Computed values

non-crystalline boron aluminum silicon phosphorus oxide (Al/(B+Al+Si+P) = 0.27, Si/(B+Al+Si+P) = 0.23, P/(B+Al+Si+P) = 0.07) by r2SCAN+rVV10 (remark: a learned potential made the glass) => density 2.168 g/cm³, Young's modulus of elasticity 48.446 GPa, mean coordination of the cations 3.652, average distance between bonded atoms 1.568 Å, formation energy -2.777 eV atom⁻¹
non-crystalline hafnium silicon aluminum oxide (Si/(Hf+Si+Al) = 0.3, Al/(Hf+Si+Al) = 0.11) by r2SCAN+rVV10 (remark: a learned potential made the glass) => density 6.44 g/cm³
non-crystalline Si19.43O55.48Na17.67Ca3.89Mg2.83Al0.71 by r2SCAN+rVV10 (remark: a learned potential made the glass; the cells have voids) => density 2.54 g/cm³
non-crystalline AlSiON (24.5 at.% Al, 13.8 at.% Si, 56.1 at.% O and 5.5 at.% N) by a learned potential => density 2.712 g/cm³, atom density 80.639 atoms/nm³, average cation CN 4.224
non-crystalline HfYON (31.1 at.% Hf, 8.3 at.% Y, 32.7 at.% O and 27.9 at.% N) by r2SCAN+rVV10 (remark: a learned potential made the glass) => density 8.982 g/cm³, Young's modulus of elasticity 150.045 GPa, mean coordination of the cations 5.925, average distance between bonded atoms 2.179 Å, formation energy -2.803 eV atom⁻¹
non-crystalline niobium lanthanum tantalum silicon oxide (Nb0.78La0.08Ta0.08Si0.06O2.39) by r2SCAN+rVV10 (remark: a learned potential made the glass) => density 4.560 g/cm³, Young's modulus of elasticity 66.078 GPa, mean coordination of the cations 5.598, average distance between bonded atoms 2.000 Å, formation energy -2.934 eV atom⁻¹
amorphous Co76Cr12P12 by r2SCAN meta-GGA (remark: a learned potential made the glass) => density 8.085 g/cm³, average CN 12.24, average distance between bonded atoms 2.515 Å, formation energy 0.042 eV atom⁻¹
non-crystalline Se-Ge-As-Si (22 at.% Ge, 19 at.% As and 15 at.% Si, balance Se) by a learned potential => density 4.084 g/cm³, atom density 35.551 atoms/nm³, mean coordination number (MCN) 2.926